Task: estimate the r2SCAN result for CuLiO₁₂V₄ (No. 5).
Answer: E_above_hull 47 meV per atom, cohesive energy 5.44 eV per atom and calculated density 3.33 g/cc

Q: What does r2SCAN give for Cu₂GaPd₃ (No. 65)?
A: The ρ × λ (worst axis) is 16.7 ×10⁻¹⁶ Ω m².

Task: estimate the r2SCAN result for Al₄FeIr₅ (No. 123).
Answer: density of states at the Fermi energy 0.20 per eV per atom

Q: What does r2SCAN give for AgRh₃Sb₄Sr₂ (No. 115)?
A: The plasma frequency is 4.20 eV, the rms Fermi velocity ⟨v_F²⟩^(1/2) is 5.59 ×10⁵ m/s, the bulk resistivity × electron mean free path is 16.2 ×10⁻¹⁶ Ω m², the minimum unscreened plasma frequency is 3.06 eV, the highest plasma frequency ωp in any direction is 4.66 eV and the figure of merit ρλ along the optimal transport axis is 13.1 ×10⁻¹⁶ Ω m².